Calculated properties

Task: estimate the PBEsol ΔSCF on r²SCAN+rVV10 geometries result for a C atom (in C8H20HfO4; bonded to 2 H, O and C; C-O 1.45 Å, C-C 1.51 Å) of reacted Hf(OEt)4 (split into C6H15HfO3 (on O) and C2H5O (on Si)) on a-SiO<sub>2</sub> with OH coverage of 4.1 nm⁻² (surface concentration Γ = 0.34 nm⁻²) (remark: not checked against measurements; one small patch, and a learned potential made the glass; the surface is metastable, as it has a lower form; other products may be lower).
Answer: core-level C 1s binding-energy shift (relative to C bonded to 2 H, O and C in gaseous Hf(OEt)4) 0.31 eV

Task: estimate the HSE06 ΔSCF on r²SCAN+rVV10 geometries result for a C atom (bonded to O, and to O and Ga of the surface) of intact adsorbed CO on bare amorphous InGaZnO4 (coverage 0.86 per nm²) (remark: not checked against measurements; one small patch, and a learned potential made the glass; a bond of the surface opens).
Answer: core-level C 1s binding-energy shift (relative to C bonded to O in gaseous CO) -3.45 eV

Task: estimate the r²SCAN ΔSCF on r²SCAN+rVV10 geometries result for a C atom (bonded to 3 H and Al) of intact adsorbed AlMe3 on Ru(0001) with one hcp-bound O atom per four top-layer Ru atoms (2×2 periodicity) (surface concentration Γ = 0.99 nm⁻²) (remark: not checked against measurements; partly dissociated, with a bond stretched by over 18%; at best metastable, as a reacted form is lower).
Answer: core-level C 1s binding-energy shift (relative to C bonded to 3 H and Al in gaseous AlMe3, after adding the adsorbate-free surface's work function) -0.91 eV, initial-state part of the C 1s shift (relative to C bonded to 3 H and Al in gaseous AlMe3, after adding the adsorbate-free surface's work function) 0.83 eV and final-state (screening) part of the C 1s shift (relative to C bonded to 3 H and Al in gaseous AlMe3, after adding the adsorbate-free surface's work function) -1.74 eV

Q: What does RPBE ΔSCF on r²SCAN+rVV10 geometries give for a C atom (in C4F4; bonded to F and 2 C, and to Mo of the surface) of reacted hexafluorobutadiene (split into C4F4 (on Mo) and 2 × F (on Mo)) on clean Mo(110) surface (surface concentration Γ = 0.89 nm⁻²) (remark: not checked against measurements; other products may be lower)?
A: The core-level C 1s binding-energy shift (relative to C bonded to 2 C and F in gaseous C4F6, after adding the adsorbate-free surface's work function) is -3.26 eV.